First-principles data

gaseous NF2⁻, singlet, anion of: nitrogen difluoride by ωB97X-D3(BJ) -> ZPE correction 0.125 eV
clean Ru(0001), C atom (in CO; bonded to O, and to 3 Ru of the surface) of reacted tricarbonyl(1,3-cyclohexadiene)ruthenium (split into C8H8O2Ru (on Ru) and CO (on Ru)), surface coverage 0.99 nm⁻² by RPBE ΔSCF on r²SCAN+rVV10 geometries (remark: its lab check passed, but had no case like this; other products may be lower) -> C 1s binding energy (referenced to the Fermi level, calibrated to one measured line) 284.99 eV
Gd-doped wurtzite GaN with Gd on 33.3% of cation sites, (0001) film, in-plane biaxial strain -3%, a single quasi-random Ga32Gd16N48 configuration by r²SCAN+rVV10 (remark: not checked against measurements) -> lattice parameter a 3.302 Å, unit-cell edge c 5.518 Å
a-Si2N2O, reaction Si-O + H2O → Si-OH + H-O of one molecule with one Si-O bond, once the molecule has reacted with one 1.63 Å bond chosen for a low TS, where the attacked Si had bonds to 3 O and 1 N, and the leaving O to 2 Si with a bond angle of 120° by r²SCAN+rVV10 (remark: a learned potential made the glass; the attacked bond doesn't fully break) -> q_Bader(attacked Si) 3.22 e, Bader charge on the leaving O atom -1.57 e, net Bader charge on the reacting molecule's O -1.42 e, Bader charge q(H) of the transferred atom 0.68 e
breakup of the free negative ion TiOI⁻ into TiO⁻ and I fragments by ωB97M-V//ωB97X-D3(BJ) (remark: not checked against measurements) -> D(0 K) 3.60 eV
Pbcn-phase Hf0.5Zr0.5O2 with Y and Ta substituting 12.5% and 12.5% of the cations, respectively, stress-free, Hf12Zr12Y4Ta4O64 SQS supercell, one configuration by r²SCAN+rVV10 -> mean q_B(Y) 2.26 e, mean q_B(Hf) 2.73 e, mean q_B(Zr) 2.70 e, mean q_B(Ta) 3.04 e, mean q_B(O) -1.35 e
zinc-blende SiGe in F-43m, F_{i}, an ordered alloy, charge -1, C3v symmetry, local vibrational mode: the 2nd highest of 3, in a phonon gap by PBEsol at r²SCAN's lattice (remark: its lab check passed, but had no case like this; the cell may be too small; may depend on the cell's size and k-points) -> vibrational frequency in the harmonic approximation 262 1/cm
self-trapped hole center in the peroxide configuration (q = +2) in a-InGaZnO4 (quench rate 3 K ps⁻¹), on atoms within a few Å of an O site at the top of the valence band, originally bonded to Ga at 1.84 Å, Ga at 1.90 Å, Zn at 1.97 Å, In at 2.22 Å by HISS (remark: a learned potential made the glass; not checked against measurements, and a related check on crystals missed; one site in one model) -> (2+/0) charge transition level below the CBM 2.24 eV, (2+/0) charge transition level above the VBM 1.35 eV
gas-phase ion-pair formation e⁻ + CuCl(CNMe) → CuCl⁻ + CNMe⁺ + e⁻, CNMe: methyl isocyanide by r²SCAN-D4//ωB97X-D3(BJ) (remark: not checked against measurements) -> thermochemical reaction threshold ΔE(0 K) 12.17 eV
the reaction cyclo[C(CHCH3)CHCH(O)CHCHCH]* → cyclo[C(CHCH2)CHCH(O)CHCHCH]* + H* on Mo(111) by r²SCAN+rVV10//rev-vdW-DF2 (remark: not checked against measurements) -> reaction energy relative to isolated adsorbed species, without coadsorbate interactions -0.46 eV
the gas-phase ligand exchange InCl3 + SiH3N(CH3)2 → In(N(CH3)2)Cl2 + SiH3Cl by PW6B95-D3(BJ)//ωB97X-D3(BJ) (remark: not checked against measurements) -> Δ_rH(298 K) 47.7 kJ/mol
Mo3Al in Pm-3n, Cl_{i} migration by r²SCAN + harmonic transition-state theory (remark: not checked against measurements; most of the impurity would be trapped at vacancies, so a measured diffusivity would be lower) -> log₁₀ D (D in m²/s) at 100 °C -10.4, log₁₀ D (D in m²/s) at 400 °C -8.7, log₁₀ D (D in m²/s) at 800 °C -7.8, Arrhenius activation energy E_a of diffusion at 400 °C 0.30 eV, log10 of the diffusion pre-exponential factor D_0 (m²/s) at 400 °C -6.4
isolated slab with 6 metal-atom layers built from bulk ferroelectric Pca21 Hf0.5Zr0.5O2 in the (010) orientation, polarized along c, alternating planes of hafnium and zirconium, 1 oxygen per 27 Å² of each face exchanged one-to-one for NH by HSE06 on r²SCAN+rVV10 geometries (remark: not checked against measurements; sensitive to the arrangement of H) -> absolute value of the vacuum-level discontinuity across the film 0.03 eV, ionisation energy change ΔIE from the bare film (bulk band-edge reference, two-face average) -0.86 eV
fluorine-passivated β-Ga2O3(010) with 11.6 fluorine atoms per nm², reaction Ga* + 3 F* + 2 CO(g) → Ga vacancy + GaF3(CO)2(g) at a top Ga atom (originally bonded to 3 F and 2 O), A = 1.37 nm² per surface cell by HSE06-D3(BJ)//r²SCAN+rVV10 (remark: not checked against measurements; the surface is metastable, as it has a lower form) -> total reaction energy per atom removed 3.47 eV
gas-phase reaction Ga(acac)3 + HF → GaF(acac)2 + Hacac, acac: acetylacetonato by transition-state theory on r²SCAN-D4//PBE0-D3(BJ) (remark: not checked against measurements; the barrier from the reactants' complex may be much higher) -> log10 k_eff (s⁻¹) per molecule at 100 Pa co-reactant pressure and 200 °C -3.5, log10 k_eff (s⁻¹) per molecule at 100 Pa co-reactant pressure and 300 °C -2.4, log10 k_eff (s⁻¹) per molecule at 100 Pa co-reactant pressure and 400 °C -1.6
a-Al2O3 (7.2 F/nm²), Xe atom (bonded to 2 F) of intact adsorbed XeF2, surface coverage 0.90 nm⁻² by r²SCAN+rVV10 (remark: one small patch, and a learned potential made the glass; the surface is metastable, as it has a lower form; at best metastable, as a reacted form is lower) -> d_min(Xe–F) 1.93 Å, longest Xe-F bond distance 2.17 Å, vertical distance above the highest heavy atom of the adsorbate-free surface 0.9 Å
W in Im-3m, O migration by the interstitial mechanism, path: the lowest for long-range travel by RPBE -> E_m 0.20 eV
alpha-quartz SiO2 in P3221, Ge on Si's site next to N on O's site, charge 0, spin 1/2, about C1 symmetry by DD-PBE0 on HSE06 geometries -> integrated spin density summed over all Ge sites 0.00 electrons, integrated spin density summed over all N sites 0.92 electrons, integrated spin density summed over all O sites 0.07 electrons, integrated spin density summed over all Si sites 0.01 electrons
gas-phase dissociative ionization e⁻ + IrCp(CO)(PF3) → Ir(CO)(PF3)⁺ + Cp + 2 e⁻ by r²SCAN-D4//ωB97X-D3(BJ) (remark: not checked against measurements) -> thermochemical reaction threshold ΔE(0 K) 12.31 eV
hydrogen interstitial near the heterointerface of an amorphous SiO2 film on amorphous InGaZnO4, on the a-SiO2 side, 4.1 Å from interface 2, bonds: 1 O at charge +1, 1 Si at charge -1 by HISS (remark: one site in one model; a metastable level in HSE06; not converged with the cell's size; the same calculation in HSE06 missed its lab check) -> ε(0/-1) − E_VBM, a-InGaZnO4 2.95 eV
SiO2/Si(001) stack compressed biaxially by 1.5%, O atom (bonded to 2 Si at 1.62 to 1.65 Å with an angle of 131°; 3.1 Å from the defect's centre; 1.5 Å into the amorphous SiO2 from the interface) at a Si dangling bond (backed by three Si, a centre of the Pb family) (charge 0; spin moment 1 μB; 0.9 Å into the Si from the interface) in a stack by HSE06 ΔSCF (remark: atoms' shifts narrowly missed their lab check; one small model of the interface; the mean of any spin-split line) -> change in the same atom's O 1s binding energy on introducing the defect -0.01 eV
Ti-doped ZnO (P63mc, 6.25% of Zn sites substituted, 2.6×10²¹ cm⁻³), neutral dopants arranged periodically, fixed undoped r2SCAN cell, without spin-orbit interaction by LAK on r²SCAN geometries (remark: not checked against measurements; one dopant per cell can't show mixed charge states; dopant states pin the Fermi level, so the carrier count is an estimate) -> number of delocalised electrons contributed per dopant 0.87
O-vacancy defect in a-In-Ga-Zn-O of metal composition In:Ga:Zn = 1:4:1 (atomic), 174-atom model no. 5, E_F = E_CBM, chemical potential from ½O2 by HISS (remark: a learned potential made the glass; not checked against measurements; the highest saddle's energy is only estimated) -> sum of the lowest formation energy and the long-range migration barrier, charge +2 5.19 eV
gas-phase EI fragmentation pathway VO2 + e⁻ → VO + O⁺ + 2e⁻ by r²SCAN-D4//ωB97X-D3(BJ) (remark: not checked against measurements) -> thermochemical reaction threshold ΔE(0 K) 19.49 eV